We ran r2SCAN on La2HfFe9 [R-3m] and found that its per-atom electron population of the occupied La(5d) states is 2.9, its band center ε_5d − EF of occupied La states is -2.32 eV, its per-atom electron population of the occupied La(4f) states is 0.2, its band center ε_4f − EF of occupied La states is -1.61 eV, its per-atom electron population of the occupied Hf(5d) states is 3.0 and its band center ε_5d − EF of occupied Hf states is -2.44 eV.